formula; case; theory; remark; stable charge with the Fermi level at the VBM of amorphous InGa3Zn2O8 [e]; stable charge with the Fermi level at the CBM of amorphous InGa3Zn2O8 [e]
interstitial-type O defect near the boundary of non-crystalline Al2O3 on non-crystalline InGa3Zn2O8; 1.9 Å into the amorphous InGa3Zn2O8 from interface 1, bonded to 2 Ga + 1 Zn at charge +1, bonded to 1 Ga + 1 In + 1 Zn at charge -2; DFT-HSE06; "one site in one model; shallow levels aren't counted; includes a wider rearrangement of the stack; the defect moves or rebonds away from this site"; 1; -2